DFT results

Cd4HgSe5 in I-4, No. 82
functional: Stillinger-Weber (force field)
modulus of rigidity (Hill average): 28.42 GPa
Young's modulus E in the Hill approximation: 72.36 GPa
elastic constant C11: 87.09 GPa
elastic constant C12: 34.39 GPa
elastic constant C13: 37.94 GPa
elastic constant C33: 83.53 GPa

SrHfO3 (strontium hafnate) in Pm-3m, No. 221, on the lattice of SrRuO3
functional: PET-OMat-S (machine-learned potential)
modulus of rigidity (Hill average): 125.7 GPa
Young's modulus E in the Hill approximation: 326.8 GPa
elastic constant C11: 557.7 GPa
elastic constant C12: 130.3 GPa
elastic constant C44: 86.75 GPa
ν_VRH: 0.300
lab value: unstrained SrHfO3 (orthorhombic perovskite, Pnma): shear modulus = 87.9 GPa (ceramic, 298 K, 91% dense, ultrasonic pulse-echo), Young's modulus = 220 GPa (ceramic, 298 K, 91% dense, ultrasonic pulse-echo)

YF3 (yttrium trifluoride) in Pm-3m, No. 221
functional: PBE
modulus of rigidity (Hill average): 28.77 GPa
Young's modulus E in the Hill approximation: 76.13 GPa
elastic constant C11: 190.4 GPa
elastic constant C12: 12.27 GPa
elastic constant C44: 10.20 GPa

WVN2 in Pmm2
functional: SevenNet-l3i5 (machine-learned potential)
modulus of rigidity (Hill average): 97.77 GPa
Young's modulus E in the Hill approximation: 269.3 GPa
ν_VRH: 0.377
longitudinal sound velocity vl (polycrystalline): 6.636 km s⁻¹
transverse sound velocity vt of the polycrystalline aggregate: 2.945 km s⁻¹
Debye temperature from elastic constants: 464.3 K

Ga4P3As in Amm2
functional: PBEsol
modulus of rigidity (Hill average): 50.48 GPa
Young's modulus E in the Hill approximation: 125.4 GPa
ν_VRH: 0.242
HV (empirical estimate): 7.623 GPa
longitudinal sound velocity vl (polycrystalline): 5.754 km s⁻¹

HfPtSe4 in P2/m, No. 10
functional: PET-MAD-S 1.6+D3(BJ) (machine-learned potential)
modulus of rigidity (Hill average): 20.37 GPa
Young's modulus E in the Hill approximation: 51.44 GPa

MoS9W2 in Cmmm, No. 65
functional: PET-OMAD-S (machine-learned potential)
modulus of rigidity (Hill average): 35.05 GPa
Young's modulus E in the Hill approximation: 90.70 GPa
ν_VRH: 0.294
longitudinal sound velocity vl (polycrystalline): 5.580 km s⁻¹
transverse sound velocity vt of the polycrystalline aggregate: 3.015 km s⁻¹
Debye temperature from elastic constants: 334.0 K

InN5Sc4 in C2/m, No. 12
functional: PET-MAD-S 1.6 (machine-learned potential)
modulus of rigidity (Hill average): 140.0 GPa
Young's modulus E in the Hill approximation: 336.9 GPa
ν_VRH: 0.203
longitudinal sound velocity vl (polycrystalline): 8.473 km s⁻¹
transverse sound velocity vt of the polycrystalline aggregate: 5.170 km s⁻¹
Debye temperature from elastic constants: 751.7 K

In4P3As in P3m1
functional: PBEsol
modulus of rigidity (Hill average): 30.21 GPa
Young's modulus E in the Hill approximation: 78.22 GPa
elastic constant C11: 107.5 GPa
elastic constant C12: 46.90 GPa
elastic constant C13: 34.63 GPa

GaLuO3 in R3, No. 146
functional: MACE-MPA-0 (machine-learned potential)
modulus of rigidity (Hill average): 63.65 GPa
Young's modulus E in the Hill approximation: 165.1 GPa
elastic constant C11: 289.5 GPa
elastic constant C12: 114.5 GPa
elastic constant C13: 63.68 GPa
elastic constant C33: 194.8 GPa

BiCs2S6Ta in Fm-3m, No. 225
functional: PET-OMAD-S (machine-learned potential)
modulus of rigidity (Hill average): 17.59 GPa
Young's modulus E in the Hill approximation: 47.14 GPa
elastic constant C11: 113.2 GPa
elastic constant C12: 17.05 GPa
elastic constant C44: 7.57 GPa

WCr3O8 in Pm
functional: MACE-MPA-0 (machine-learned potential)
modulus of rigidity (Hill average): 58.05 GPa
Young's modulus E in the Hill approximation: 148.8 GPa

LiCa2InO4 in P4/mmm
functional: MACE-MPA-0 (machine-learned potential)
modulus of rigidity (Hill average): 31.39 GPa
Young's modulus E in the Hill approximation: 84.12 GPa
elastic constant C11: 237.4 GPa
elastic constant C12: 115.9 GPa
elastic constant C13: 15.08 GPa
elastic constant C33: 116.0 GPa

InP4Y3 in Pm-3m, No. 221
functional: PET-MAD-S 1.6 (machine-learned potential)
modulus of rigidity (Hill average): 44.11 GPa
Young's modulus E in the Hill approximation: 111.2 GPa
elastic constant C11: 181.2 GPa
elastic constant C12: 25.68 GPa
elastic constant C44: 29.61 GPa
ν_VRH: 0.261

GaInSb2 in P3m1, No. 156
functional: PBEsol
remark: doubtful
modulus of rigidity (Hill average): 24.04 GPa
Young's modulus E in the Hill approximation: 61.39 GPa
elastic constant C11: 79.54 GPa
elastic constant C12: 30.86 GPa
elastic constant C13: 23.61 GPa
elastic constant C33: 97.54 GPa

CF3RbSe in P21/c, No. 14
functional: PBEsol
modulus of rigidity (Hill average): 3.79 GPa
Young's modulus E in the Hill approximation: 9.95 GPa
ν_VRH: 0.312
longitudinal sound velocity vl (polycrystalline): 2.164 km s⁻¹
transverse sound velocity vt of the polycrystalline aggregate: 1.132 km s⁻¹